## ZrSSe (S/Zr/Se, bottom to top) atop monolayer SnS2, AbC CaB stacking, site letters run upward, cations lowercase and anions uppercase, layers constrained to equal in-plane lattice constants
optB86b-vdW results
remark: not checked against measurements; sensitive to the choice of valence shells
E − E(AbC AbC): 80.91 meV per unit cell
spacing of the atomic planes bounding the van der Waals gap: 3.545 Å